DFT results

Compound; Symmetry; System; Method; Calculated smallest direct gap [eV]
Ca2SnTe3 (calcium tin telluride); P-3m1; (11-20) surface, 11.1 Å thick film; r²SCAN; 1.031
Ba2SrAl2As4; C2/m; -; HSE06; 0.879